{"formula": "clean tungsten (110) surface", "case": "Mo(CO)6 adsorbed on a full inhibitor layer of hexanethiol (bound by HexSH → C6H13S* + ½ H2; 6.1 per nm²), less one molecule per cell,, 1.48 nm² cell", "xc": "transition-state theory on rev-vdW-DF2//r2SCAN+rVV10", "remark": "not checked against measurements; the reference layer relaxed to a lower form; with estimated vibrations", "log10 k_des (k_des in s⁻¹) for desorption of the intact molecule at 150 °C": 12.9}
{"formula": "amorphous Si₃N₄ with 4.3×10¹⁴ cm⁻² NH₂ and 4.3×10¹⁴ cm⁻² NH", "case": "tetrakis(ethylmethylamido)hafnium adsorbed on a full inhibitor layer of acetylacetone (enol) (bound by Hacac + NH2* → C5H7O2* + NH3; 3.4 per nm²), 1.16 nm² cell", "xc": "transition-state theory on r2SCAN+rVV10", "remark": "not checked against measurements; one patch of a glass that a learned potential made; the slab has a lower form; with estimated vibrations", "log10 k_des (k_des in s⁻¹) for desorption of the intact molecule at 150 °C": 11.6}
{"formula": "methylated a-SiO₂ representing SiOCH, with surface densities of 2.8 nm⁻² for Si-CH₃ and 1.4 nm⁻² for OH", "case": "Si2Cl6 adsorbed, 1.45 nm² cell", "xc": "transition-state theory on rev-vdW-DF2//r2SCAN+rVV10", "remark": "not checked against measurements; one patch of a glass that a learned potential made; the slab may have a lower form", "log10 k_des (k_des in s⁻¹) for desorption of the intact molecule at 150 °C": 12.2}
{"formula": "clean copper (111) surface", "case": "MoO2Cl2 adsorbed on a full inhibitor layer of butanethiol (bound by BuSH → C4H9S* + ½ H2; 6.1 per nm²), 1.48 nm² cell", "xc": "transition-state theory on r2SCAN+rVV10", "remark": "not checked against measurements; with estimated vibrations", "log10 k_des (k_des in s⁻¹) for desorption of the intact molecule at 250 °C": 12.5}